antipolar orthorhombic HfO₂(110) surface by DFT-r2SCAN → surface energy 1.69 J/m²
As₃B₂₄P in R3m by diffusion Monte Carlo on cohesion (with LDA's fixed nodes) → cohesive energy by diffusion Monte Carlo 5.81 eV per atom
Co₃Ni₄Pt in Amm2 by DFT-r2SCAN → calculated band gap 0.00 eV
MoFe3Al6Si2 in R-3m, (10-11) surface by DFT-r2SCAN → work function 4.58 eV
Cd₃F₂H₄O₆Pb in P2/m by r2SCAN+rVV10 → bulk modulus 104 GPa
Ni₂S₂Te in P1 by r2SCAN+rVV10 (remark: the magnetic order is undecided) → net moment 0.07 μB per atom
As₃F in P3̄ by r2SCAN+rVV10 → volume 24.4 Å³ per atom
BaGa₁₂O₁₉(101̄0) surface in P6₃mc by DFT-r2SCAN → ionization potential 4.89 eV
FeO₆RuSr₂ in P1 by DFT-r2SCAN → largest atomic moment 3.78 μB, magnetisation 0.00 T, lead of parallel spins over the best other order -91 meV per magnetic atom
Ni₂STe in C2/m by r2SCAN+rVV10 → net moment 0.00 μB per atom
Al₂Be₃C₃ in R3̄m by diffusion Monte Carlo on cohesion (with LDA's fixed nodes, against r2SCAN) → correction by diffusion Monte Carlo to the cohesive energy -0.19 eV per atom
GdV in P2₁/c by DFT-r2SCAN (remark: the magnetic order is undecided) → net moment 3.48 μB per atom
MnOS₃Sr₂ in P1 by DFT-r2SCAN → volume 22.0 Å³ per atom
Rh₂V₃ in I4/mmm by DFT-r2SCAN → bulk modulus 190 GPa
Fe₄MgMnO₈ in R3m by r2SCAN+U → volume 10.9 Å³ per atom
Fe₄PtRh₃ in I4/mmm by DFT-r2SCAN → density 11.20 g/cm³, energy above competing phases 50 meV/atom, cohesive energy 5.29 eV/atom, states at Fermi level 0.64 per eV per atom